Calculated properties

| crystal | space group | system | functional | remark | result | experiment |
|---|---|---|---|---|---|---|
| BaBiF6 | P42/mcm | - | r2SCAN | - | shortest Bi–F bond length 2.12 Å; shortest Ba–F bond length 2.54 Å | - |
| calcium yttrium sulfide (CaY2S4) | Pnma, No. 62 | - | r²SCAN + spin-orbit coupling | - | intrinsic carrier concentration at 900 K 5.1e+14 cm^-3 | - |
| Ba-Pd-Au-Ga compound BaPdAuGa2 | P4/nmm, No. 129 | - | r2SCAN | - | main component Vzz of the EFG tensor at Au 10.8 ×10²¹ V/m²; quadrupole asymmetry parameter for gold 0.00; abs(CQ) for Au 143 MHz; highest nuclear quadrupole resonance frequency of gold 71.7 MHz | - |
| Y-Fe-Ni compound Y2FeNi | Amm2, No. 38 | - | r²SCAN + spin-orbit coupling | - | anisotropy constant K 0.041 MJ/m³; magnetocrystalline anisotropy energy 0.022 meV per magnetic atom | - |
| RbMoO3(IO3) | Pna21, No. 33 | sulfur substitutional on oxygen, Wyckoff position 4a (0.22, 0.39, 0.68) | r²SCAN with HSE06 band edges | further charges may be stable | transition level (0/4+) above Ev 1.80 eV; transition level (0/4+) below Ec 1.95 eV | - |
| Mn-Ir compound Mn5Ir | Cmmm, No. 65 | - | r²SCAN + spin-orbit coupling | - | Ir orbital moment for magnetization along the b axis -0.018 μB | - |
| 2D heterostructure PbBi2Te4/SnS2 | - | - | HSE06 with a spin-orbit shift | - | theoretical Eg(SnS2) 2.457 eV; theoretical Eg(PbBi2Te4) 0.449 eV | - |
| Na5Hf2F13 | C2/m | Nb on Hf's site, in the growth that favours it most | r²SCAN with HSE06 band edges | - | defect formation energy E^f for a mid-gap Fermi level -0.94 eV | - |
| Pt-Ag compound PtAg3 | Pm-3m, No. 221 | neutral silver vacancy defect, μ_Ag at the Ag-rich limit | r2SCAN | ends as Pt on Ag's site, 5.0 Å from a vacancy of Pt | E_f 0.94 eV | - |
| lanthanum palladium iridium oxide (LaPdIrO6) | P-31c, No. 163 | Mössbauer hyperfine parameters of 193Ir | r2SCAN | - | isomer shift at Ir nuclei with respect to a metallic Ir absorber 0.06 mm/s; ΔEQ(Ir) -4.24 mm/s; main component Vzz of the EFG tensor at Ir -27.5 ×10²¹ V/m²; quadrupole asymmetry parameter for iridium 0.00 | - |
| ordered Ag2Te0.75Se0.25 | P1, No. 1 | negative charge carriers (e⁻) | r²SCAN + spin-orbit coupling | The undoped crystal's own electrons and holes change the coefficient by 10 μV/K or more up to 10¹⁹ per cm³ at 600 K and up to 10¹⁹ at 900 K, and the second set's often at heavier doping and lower temperature too. Those values hang on the gap, and on giving electrons and holes the same relaxation time. r2SCAN usually makes a gap too narrow. HSE06 gives these bands a gap of 0.56 eV | maximum power factor divided by relaxation time at 900 K 12 ×10¹⁰ W/(m K² s) | - |
| Er5Ir4Si10 | P4/mbm | - | r2SCAN | - | main component Vzz of the EFG tensor at Ir -8.27 ×10²¹ V/m²; quadrupole asymmetry parameter for iridium 0.53; abs(CQ) for Ir 163 MHz; highest nuclear quadrupole resonance frequency of iridium 85.3 MHz | - |
| 6H-perovskite Ba3TiIr2O9 | - | - | r2SCAN | - | absolute local spin moment on Ir including SOC 0.31 μB | - |
| Mg-Cu compound MgCu2 | Fd-3m, No. 227 | - | vdW-DF3-opt2 | - | isotropic shear modulus 37.7 GPa; polycrystalline elastic modulus E 100 GPa; aggregate Poisson's ratio 0.325; single-crystal elastic constant C11 133 GPa; single-crystal elastic constant C12 76.2 GPa; single-crystal elastic constant C13 76.2 GPa | shear modulus = 36 GPa (Voigt average from measured stiffnesses), C11 = 123 GPa, C12 = 71.7 GPa |
| Zr5C4 | R-3m | - | r2SCAN | - | net magnetization 0.00 Bohr magnetons per atom | - |
| CaBiMn2O6 | Pmn21 | - | r²SCAN+U | - | universal anisotropy index A^U 1.3 | - |